Relaxed structures from a DFT study of the aqueous equilibrium [Ce(C4H5O6)(H2O)6]³⁺ ⇌ [Ce(C4H4O6)(H2O)6]²⁺ + H⁺; ligand, in any protonation state: L-tartrate

They can include metastable forms and fragments. Learned potentials proposed many of the starting structures.

A dissolved species (4 C, 1 Ce, 19 H and 13 O atoms, charge +3, singlet), relaxed in B3LYP-D4 in a continuum of water:
37
pbc="F F F"
Ce 0.905 -0.677 0.166
O 0.818 2 0.562
C -0.309 2.39 0.835
O -0.643 3.643 1.027
C -1.445 1.382 0.984
O -0.888 0.116 0.868
C -2.542 1.615 -0.079
O -1.933 1.71 -1.346
C -3.557 0.474 0.038
O -4.379 0.428 0.927
O -3.433 -0.454 -0.909
H -1.905 1.516 1.979
H -3.076 2.543 0.177
O 0.398 0.496 -1.953
O 0.123 -2.651 1.46
O 1.59 -0.113 2.484
O 1.899 -1.99 -1.717
O -0.886 -1.929 -1.053
O 2.882 -2.076 0.951
O 3.012 0.564 -0.361
H 0.127 4.235 0.912
H -2.563 2.041 -2.006
H -4.11 -1.148 -0.785
H -0.473 0.953 -1.838
H 1.043 1.195 -2.148
H -0.39 -3.28 0.927
H 0.747 -3.178 1.985
H 1.384 0.787 2.784
H 2.52 -0.27 2.718
H 1.695 -1.646 -2.603
H 2.86 -2.126 -1.696
H -1.724 -1.427 -1.084
H -0.704 -2.209 -1.965
H 3.747 -1.745 0.657
H 2.855 -3.011 0.687
H 2.904 1.529 -0.396
H 3.451 0.311 -1.191

A dissolved species (4 C, 1 Ce, 21 H and 14 O atoms, charge +3, singlet), relaxed in B3LYP-D4 in a continuum of water:
40
pbc="F F F"
Ce 1.101 0.758 0.789
O 0.461 -1.3 0.557
C -0.325 -2.311 0.342
O -0.496 -3.217 1.145
C -1.082 -2.32 -0.993
O -0.51 -1.385 -1.894
C -2.582 -2.033 -0.725
O -2.812 -0.718 -0.268
C -3.422 -2.413 -1.947
O -3.421 -3.537 -2.407
O -4.13 -1.405 -2.436
H -0.997 -3.342 -1.392
H -2.904 -2.716 0.076
O 0.038 2.99 1.135
O 2.473 2.46 -0.435
O -0.354 1.216 -1.126
O 1.067 -0.094 3.116
O 3.34 -0.168 1.141
O -1.235 0.552 1.589
O 2.46 2.192 2.376
O 2.103 -0.333 -1.304
H -0.685 -1.655 -2.81
H -2.75 -0.09 -1.007
H -4.651 -1.699 -3.209
H -0.644 3.226 0.485
H 0.644 3.749 1.174
H 3.279 2.145 -0.877
H 1.995 2.99 -1.094
H -0.545 0.339 -1.543
H 0.068 1.759 -1.812
H 0.171 -0.29 3.437
H 1.525 0.364 3.84
H 3.783 -0.48 0.334
H 3.991 0.347 1.646
H -1.672 1.384 1.833
H -1.844 0.087 0.962
H 1.954 2.603 3.097
H 2.874 2.928 1.892
H 2.36 0.288 -2.005
H 1.374 -0.869 -1.68

A dissolved species (4 C, 1 Ce, 19 H and 13 O atoms, charge +3, singlet), relaxed in B3LYP-D4 in a continuum of water:
37
pbc="F F F"
Ce -1.24 -0.156 0.359
O 3.035 2.864 -0.04
C 2.176 2.228 -0.817
O 1.215 2.762 -1.341
C 2.534 0.75 -0.976
O 1.86 0.162 -2.062
C 2.16 -0.02 0.308
O 0.797 0.024 0.541
C 2.743 -1.441 0.231
O 3.896 -1.644 -0.079
O 1.895 -2.407 0.575
H 3.626 0.687 -1.097
H 2.696 0.454 1.152
O -0.849 0.091 2.819
O -0.851 -2.451 1.077
O -3.389 -0.72 1.566
O -3.092 -0.817 -1.17
O -1.995 2.107 1.032
O -0.393 -1.323 -1.681
O -1.14 1.446 -1.491
H 2.767 3.797 0.077
H 2.28 0.408 -2.9
H 2.347 -3.273 0.54
H -1.547 0.488 3.366
H -0.037 0.581 3.029
H -1.337 -3.149 0.606
H 0.103 -2.624 0.933
H -3.871 -1.493 1.229
H -3.338 -0.845 2.529
H -2.863 -0.81 -2.114
H -3.943 -0.354 -1.091
H -2.494 2.615 0.371
H -2.478 2.194 1.871
H 0.443 -0.863 -1.936
H -0.144 -2.243 -1.5
H -0.264 1.904 -1.548
H -1.311 1.069 -2.369

A dissolved species (4 C, 1 Ce, 17 H and 12 O atoms, charge +3, singlet), relaxed in B3LYP-D4 in a continuum of water:
34
pbc="F F F"
Ce 0.929 0.859 -0.279
O -0.877 1.417 1.486
C -1.339 0.434 2.056
O -2.267 0.471 2.973
C -0.813 -0.95 1.694
O 0.282 -0.753 0.857
C -1.915 -1.787 1.006
O -2.536 -0.999 0.016
C -1.27 -3.068 0.467
O -0.97 -3.993 1.191
O -1.063 -3.054 -0.848
H -0.51 -1.475 2.616
H -2.639 -2.096 1.776
O 0.917 -1.073 -1.848
O -1.245 0.909 -1.353
O 3.252 0.153 -0.678
O 0.712 3.302 -0.04
O 2.204 1.351 1.782
O 1.474 1.839 -2.49
H -2.563 1.389 3.143
H -3.351 -1.423 -0.297
H -0.672 -3.905 -1.129
H 0.216 -1.711 -1.608
H 0.782 -0.859 -2.786
H -1.219 0.742 -2.31
H -1.797 0.187 -0.952
H 3.474 -0.186 -1.562
H 3.952 0.784 -0.442
H 0.726 3.844 -0.846
H -0.004 3.654 0.516
H 2.517 0.576 2.279
H 2.969 1.946 1.701
H 0.729 2.234 -2.974
H 1.916 1.243 -3.118

A dissolved species (4 C, 1 Ce, 17 H and 12 O atoms, charge +3, singlet), relaxed in B3LYP-D4 in a continuum of water:
34
pbc="F F F"
Ce -0.397 0.734 0.938
O -1.239 -2.65 -2.098
C -0.758 -1.556 -1.576
O -1.218 -1.109 -0.528
C 0.373 -0.874 -2.344
O 0.752 -1.687 -3.42
C 1.577 -0.529 -1.409
O 1.146 0.245 -0.346
C 2.29 -1.792 -0.907
O 2.037 -2.341 0.151
O 3.202 -2.227 -1.755
H -0.033 0.094 -2.68
H 2.291 0.04 -2.027
O -1.598 2.478 2.291
O -2.441 -0.302 1.922
O 1.098 1.325 2.809
O -1.991 1.68 -0.686
O 0.366 -1.316 1.994
O 0.458 2.978 0.354
H -0.738 -2.851 -2.924
H 0.711 -1.186 -4.25
H 3.61 -3.053 -1.425
H -1.594 2.321 3.251
H -2.528 2.622 2.05
H -2.846 -1.023 1.411
H -3.165 0.298 2.167
H 1.783 0.672 3.028
H 1.551 2.183 2.743
H -2.83 1.209 -0.818
H -2.214 2.622 -0.599
H 0.962 -1.784 1.353
H -0.323 -1.946 2.258
H 0.32 3.69 1.001
H 1.385 3.037 0.071

A dissolved species (4 C, 1 Ce, 17 H and 12 O atoms, charge +3, singlet), relaxed in B3LYP-D4 in a continuum of water:
34
pbc="F F F"
Ce 0.21 -0.045 -1.049
O -2.654 -1.136 1.524
C -1.807 -0.875 2.5
O -1.91 -1.418 3.584
C -0.67 0.13 2.264
O -0.811 0.893 1.078
C 0.684 -0.616 2.09
O 0.853 -0.897 0.74
C 1.845 0.224 2.638
O 2.629 0.855 1.952
O 1.896 0.177 3.955
H -0.65 0.782 3.149
H 0.664 -1.549 2.679
O -0.377 -0.092 -3.448
O -0.759 2.171 -1.548
O -2.298 -0.395 -1.1
O 1.979 1.52 -0.556
O -0.146 -2.424 -1.562
O 2.248 -0.794 -2.173
H -2.452 -0.711 0.652
H -1.485 1.589 1.162
H 2.62 0.74 4.293
H -1.197 0.373 -3.69
H 0.31 0.238 -4.052
H -0.607 2.886 -0.907
H -0.558 2.544 -2.423
H -2.814 0.386 -1.365
H -2.624 -1.135 -1.641
H 2.306 1.334 0.364
H 1.747 2.462 -0.592
H -0.741 -2.641 -2.299
H -0.416 -2.988 -0.817
H 2.156 -1.478 -2.858
H 2.83 -0.108 -2.543

A dissolved species with 12 outer waters (4 C, 1 Ce, 43 H and 25 O atoms, charge +3, singlet), relaxed in B3LYP-D4 in a continuum of water:
73
pbc="F F F"
Ce -0.034 -0.244 0.896
O -0.078 2.286 1.024
C -1.144 2.8 1.375
O -1.275 4.044 1.706
C -2.372 1.9 1.452
O -1.911 0.591 1.37
C -3.357 2.221 0.304
O -2.644 2.293 -0.906
C -4.444 1.14 0.32
O -5.371 1.182 1.112
O -4.263 0.176 -0.561
H -2.891 2.076 2.41
H -3.852 3.179 0.533
O -0.501 0.767 -1.34
O -0.937 -2.036 2.387
O 0.469 0.616 3.15
O 0.891 -1.865 -0.812
O -1.899 -1.545 -0.313
O 1.865 -1.75 1.891
O 2.148 0.864 0.424
H -0.34 4.494 1.778
H -3.252 2.552 -1.649
H -5.001 -0.525 -0.507
H -1.303 1.347 -1.251
H 0.254 1.339 -1.624
H -0.646 -2.881 1.968
H -0.479 -2.014 3.255
H 1.173 1.305 3.16
H 0.707 -0.081 3.804
H 0.479 -1.774 -1.704
H 1.864 -1.921 -1.005
H -2.669 -0.945 -0.374
H -1.736 -1.84 -1.222
H 2.759 -1.562 1.518
H 1.649 -2.671 1.643
H 2.15 1.304 -0.466
H 2.949 0.28 0.462
O 2.426 -0.25 -3.66
H 2.739 -0.176 -4.575
H 1.508 -0.608 -3.711
O -0.143 -1.148 -3.234
H -0.858 -1.492 -3.79
H -0.513 -0.392 -2.721
O -4.358 2.983 -2.838
H -4.011 3.602 -3.501
H -4.668 2.22 -3.352
O 0.902 -1.702 4.478
H 1.586 -1.929 3.816
H 1.22 -2.01 5.339
O 4.118 -0.941 0.619
H 4.074 -1.341 -0.288
H 5.05 -0.807 0.845
O 2.343 2.596 2.608
H 3.234 2.593 2.989
H 2.406 2.083 1.769
O 4.264 -4.395 -2.668
H 3.576 -4.882 -3.149
H 4.521 -4.991 -1.946
O 3.437 -1.949 -1.729
H 3.717 -2.826 -2.086
H 3.231 -1.372 -2.501
O 1.869 1.87 -2.046
H 2.108 2.751 -2.368
H 2.168 1.216 -2.727
O 0.381 -3.952 0.941
H 0.467 -3.446 0.104
H 0.352 -4.89 0.703
O 1.061 4.991 2.083
H 1.595 4.174 2.257
H 1.473 5.414 1.313
O -6.116 -1.654 -0.502
H -5.887 -2.411 -1.065
H -6.231 -2.03 0.386

A dissolved species with 12 outer waters (4 C, 1 Ce, 43 H and 25 O atoms, charge +3, singlet), relaxed in B3LYP-D4 in a continuum of water:
73
pbc="F F F"
Ce 0.105 -0.361 0.636
O -0.262 2.105 0.979
C -1.404 2.451 1.293
O -1.705 3.633 1.725
C -2.512 1.409 1.206
O -1.889 0.176 1.044
C -3.47 1.7 0.028
O -2.716 1.93 -1.134
C -4.41 0.491 -0.061
O -5.345 0.362 0.713
O -4.084 -0.389 -0.986
H -3.1 1.434 2.14
H -4.086 2.576 0.288
O -0.315 0.795 -1.557
O -0.503 -2.434 1.778
O 0.244 0.323 3.031
O 1.458 -1.61 -1.062
O -1.513 -1.745 -0.882
O 2.163 -1.5 1.792
O 2.137 1.076 0.401
H -0.835 4.168 1.92
H -3.308 2.214 -1.88
H -4.619 -1.257 -0.877
H -1.202 1.232 -1.475
H 0.347 1.512 -1.718
H -1.383 -2.851 1.648
H -0.241 -2.509 2.723
H 0.9 1.047 3.162
H 0.488 -0.418 3.628
H 1.035 -1.619 -1.953
H 2.344 -1.161 -1.169
H -2.307 -1.177 -0.96
H -1.178 -1.847 -1.798
H 2.933 -0.916 1.877
H 2.485 -2.304 1.311
H 1.979 1.767 -0.292
H 2.89 0.547 0.034
O 0.487 4.754 2.399
H 1.091 3.984 2.545
H 0.918 5.297 1.72
O 0.844 -2.121 4.133
H 1.627 -2.119 3.544
H 1.104 -2.557 4.958
O -2.831 -3.552 0.667
H -2.671 -4.501 0.542
H -2.326 -3.1 -0.048
O -5.188 -2.685 -0.562
H -4.432 -3.111 -0.09
H -5.326 -3.22 -1.36
O 3.87 1.462 -3.166
H 4.657 2.021 -3.267
H 3.684 1.13 -4.059
O -4.378 2.686 -3.092
H -4.074 3.453 -3.604
H -4.526 1.991 -3.753
O 1.731 2.567 -1.81
H 1.655 3.528 -1.908
H 2.486 2.279 -2.377
O 5.335 -2.611 -0.659
H 5.963 -2.571 0.078
H 4.552 -3.09 -0.304
O 2.877 -3.594 0.208
H 2.57 -4.499 0.372
H 2.248 -3.195 -0.431
O 3.823 -0.384 -1.085
H 4.508 -1.09 -0.987
H 4.022 0.16 -1.877
O 2.007 2.456 2.835
H 2.24 2.043 1.972
H 2.836 2.517 3.333
O -0.148 -1.357 -3.233
H -0.252 -0.411 -2.989
H -0.106 -1.412 -4.199

A dissolved species with 12 outer waters (4 C, 1 Ce, 41 H and 24 O atoms, charge +3, singlet), relaxed in B3LYP-D4 in a continuum of water:
70
pbc="F F F"
Ce 0.368 0.415 -0.375
O -1.516 -2.634 -3.481
C -0.913 -1.595 -2.962
O -0.868 -1.442 -1.746
C -0.295 -0.608 -3.945
O -0.396 -1.13 -5.245
C 1.175 -0.258 -3.553
O 1.204 0.274 -2.278
C 2.109 -1.473 -3.668
O 2.394 -2.186 -2.712
O 2.552 -1.665 -4.883
H -0.864 0.328 -3.835
H 1.514 0.492 -4.287
O -0.618 2.025 1.354
O -0.707 -0.914 1.455
O 2.343 0.752 1.019
O -1.801 1.125 -1.21
O 1.465 -1.714 -0.214
O 1.272 2.648 -0.789
H -1.434 -2.583 -4.462
H -0.83 -0.489 -5.828
H 3.135 -2.5 -4.951
H -0.059 2.157 2.161
H -1.463 1.634 1.694
H -1.116 -1.75 1.125
H -1.472 -0.408 1.842
H 2.227 0.289 1.876
H 2.517 1.7 1.25
H -2.545 0.543 -0.9
H -2.039 2.05 -0.956
H 1.88 -1.944 -1.081
H 2.071 -1.988 0.528
H 1.541 3.152 0.008
H 0.75 3.258 -1.382
O -2.779 0.641 2.155
H -3.28 0.596 3.005
H -3.365 0.329 1.432
O -3.751 -0.465 -0.168
H -3.405 -1.38 -0.057
H -4.622 -0.551 -0.584
O 2.398 3.392 1.636
H 3.205 3.888 1.841
H 1.952 3.204 2.492
O -2.242 -2.78 0.197
H -1.759 -2.624 -0.642
H -2.412 -3.732 0.25
O 0.917 2.19 3.599
H 0.466 2.419 4.425
H 1.112 1.223 3.644
O 2.981 -2.382 1.886
H 2.495 -1.823 2.533
H 2.832 -3.295 2.174
O -2.045 3.695 -0.324
H -1.508 3.385 0.438
H -2.84 4.107 0.046
O 1.386 -0.545 3.314
H 0.574 -0.803 2.827
H 1.336 -0.966 4.209
O 1.36 -1.664 5.796
H 1.334 -2.635 5.785
H 0.592 -1.408 6.332
O -4.055 0.553 4.572
H -4.317 -0.342 4.841
H -4.878 1.066 4.606
O -0.26 4.2 -2.327
H -1 4.217 -1.677
H 0.039 5.118 -2.405
O 4.085 -3.747 -5.161
H 4.086 -4.318 -4.374
H 3.788 -4.322 -5.885

A dissolved species with 12 outer waters (4 C, 1 Ce, 41 H and 24 O atoms, charge +3, singlet), relaxed in B3LYP-D4 in a continuum of water:
70
pbc="F F F"
Ce 0.076 0.167 0.364
O -1.429 -2.309 -3.35
C -0.775 -1.47 -2.591
O -1.094 -1.308 -1.415
C 0.375 -0.728 -3.264
O 0.547 -1.225 -4.557
C 1.674 -0.815 -2.4
O 1.437 -0.289 -1.145
C 2.184 -2.262 -2.313
O 1.866 -3.026 -1.408
O 2.962 -2.594 -3.31
H 0.091 0.339 -3.266
H 2.435 -0.219 -2.929
O -0.794 1.688 2.197
O -1.872 -0.98 1.531
O 1.936 0.403 1.903
O -1.621 1.453 -0.723
O 0.841 -2.06 0.883
O 1.109 2.325 -0.213
H -1.002 -2.294 -4.242
H 0.487 -0.479 -5.215
H 3.246 -3.572 -3.264
H -0.445 1.505 3.112
H -1.778 1.625 2.256
H -2.457 -1.502 0.928
H -2.477 -0.312 1.935
H 1.845 -0.214 2.674
H 2.055 1.311 2.301
H -2.563 1.146 -0.655
H -1.633 2.452 -0.678
H 1.151 -2.564 0.093
H 0.404 -2.637 1.545
H 0.902 3.088 0.36
H 2.098 2.224 -0.208
O -0.531 -2.793 3.099
H -1.007 -3.537 3.497
H -1.206 -2.195 2.704
O 3.777 -5.064 -3.27
H 3.434 -5.554 -2.505
H 3.469 -5.565 -4.044
O -1.61 4.121 -0.634
H -1.07 4.308 0.168
H -2.485 4.495 -0.448
O 0.312 1.314 4.621
H -0.217 1.387 5.43
H 0.682 0.398 4.607
O 2.184 2.782 3.137
H 1.648 3.401 2.607
H 1.573 2.474 3.84
O -4.174 0.598 -0.379
H -4.141 -0.385 -0.441
H -4.89 0.89 -0.964
O 1.398 -1.128 4.097
H 0.728 -1.811 3.847
H 2.069 -1.582 4.629
O 0.038 4.198 1.607
H -0.119 4.935 2.215
H -0.402 3.401 1.991
O -3.455 1.147 2.194
H -3.917 1.078 1.326
H -4.135 1.228 2.879
O -3.517 -2.069 -0.337
H -3.956 -2.932 -0.385
H -2.765 -2.096 -0.962
O 0.402 0.825 -6.251
H -0.495 0.983 -6.586
H 0.941 0.689 -7.047
O 3.737 1.731 -0.093
H 3.597 1.067 0.605
H 4.324 2.392 0.307
